Formula  Symmetry  System  Functional  Formation energy per atom [eV atom⁻¹]
BiInSe3  R3m  -  HSE  -0.49
Al3N8W4  P63/mmc  -  r²SCAN  -0.87
2H-TaSe2  P63/mmc  -  r²SCAN+rVV10  -0.94
La2OSn  Pnma  -  r²SCAN  -2.02
Hg5Cd11P32  P1  -  r²SCANh  -0.14
C8Nb2O2W7  R3m  -  r²SCAN  -0.54
Ga2N4W  I-4  -  r²SCAN+rVV10  -0.38
AlBiNb6  P4/mmm  -  GGA-PBEsol  -0.07
BBr9Cl6Cs3F4GaRb12  R3m  -  r²SCAN+rVV10  -2.20
LiBaSb  P63/mmc  -  r²SCAN+rVV10  -1.15
FSbTh  I41md  -  r²SCAN+rVV10  -2.46
Cs2SSc2Te3  P3m1  -  r²SCAN+rVV10  -1.58
Cu2Mg3  C2/m  -  DFT-LDA  -0.05
Pt3Re  R-3m  -  r²SCAN+rVV10  -0.09
N40PdTi39  I4/m  -  r²SCAN  -1.86
Al4C4Si  P63mc  -  r²SCAN  -0.19
GaBAs2  I-42d  -  r²SCAN  -0.17
BaMn2O12Sr3Ti2  P63/mmc  -  r²SCAN  -3.04
Ni3Se8  R-3  -  r²SCAN  -0.23
BiCLa3  P4/mbm  spin polarisation off  r²SCAN+rVV10  -0.66
CaCs4Na3SbTe3  P4/nmm  -  r²SCAN+rVV10  -1.19
Ga4O9Rh2  P-3c1  -  r²SCAN  -1.63
F12NiV2  P21  -  r²SCAN+U+rVV10  -2.70
GeRhSc  P-62m  -  r²SCAN  -1.06
Os3IrAlSi3  R-3m  -  r²SCAN  -0.46
B8Sn2Ti5  P-6m2  -  r²SCAN  -0.90
Al3Be2Li3S10Zn2  I-42d  -  r²SCAN  -1.31
GeO6Sr2Zr  I4/m  -  SCAN  -3.06
IrNi2O8Pt  Cmmm  -  r²SCAN  -0.84
BrGaI2V  Cmcm  -  r²SCAN+rVV10  -0.66
OsSbS  Fdd2  -  r²SCAN+rVV10  -0.32
Ga16Ni7S32Se  C2/m  -  r²SCAN+rVV10  -0.68